Simulation summary

We ran r²SCAN+rVV10 on a surface Mg atom (bonded to 4 O, and to F of the adsorbate; level with the adsorbate-free surface's top heavy atom; one of 3 alike) beside reacted XeF2 (split into Xe (with no bond to the surface) and 2 × F (on Mg)) on pristine MgO (100) facet (coverage 0.71 per nm²) (remark: other products may be lower) and found that its minimum Mg–O bond length is 2.03 Å, its d_max(Mg–O) is 2.10 Å and its interatomic distance of the Mg-F bond (substrate to adsorbate) is 2.29 Å.